ZnCdTe2 (P-4m2) (under an applied pressure of 4.5 GPa) was studied in DFT-LDA, where its mean atomic volume equals 27.4 Å^3/atom.
Li3Pt (Fm-3m) was studied in DFT (PBE), where its mean atomic volume equals 14.0 Å^3/atom.